Simulation summary

DFT-r2SCAN gives monoclinic Ba3AsBr3 (P2/m, #10) an electronic permittivity by r2SCAN of 4.55.
DFT-r2SCAN predicts that tetragonal Li5AgAs2 (P-4m2, #115) has an electronic permittivity by r2SCAN of 9.88.
DFT-r2SCAN predicts that monoclinic NaNbSiO5 (Cc, #9) has an electronic permittivity by r2SCAN of 3.69.
DFT-r2SCAN predicts that triclinic C6H4O4N4 (P-1, #2) has an electronic permittivity by r2SCAN of 3.19.
DFT-r2SCAN predicts that Sr2PbSe3 (I4/mmm) has an electronic permittivity by r2SCAN of 7.65.
DFT-r2SCAN gives monoclinic Ca6La6O3(BO3)8 (Cm, #8) an electronic permittivity by r2SCAN of 3.47.
DFT-r2SCAN predicts that rhombohedral Cs4Br9Cl3 (R3m, #160) has an electronic permittivity by r2SCAN of 3.56.
DFT-r2SCAN predicts that orthorhombic Li2CdSiS4 (Pmn21, #31) has an electronic permittivity by r2SCAN of 4.35.
DFT-r2SCAN predicts that cubic Sr3BiBr3 (Pm-3m, #221) has an electronic permittivity by r2SCAN of 4.47.
DFT-r2SCAN gives monoclinic Li2TaSbO6 (P2/c, #13) an electronic permittivity by r2SCAN of 3.83.
DFT-r2SCAN gives tetragonal mercury gallium selenide (I-42m, #121) an electronic permittivity by r2SCAN of 7.82.
DFT-r2SCAN gives orthorhombic rubidium hydride (Cmcm, #63) an electronic permittivity by r2SCAN of 2.86.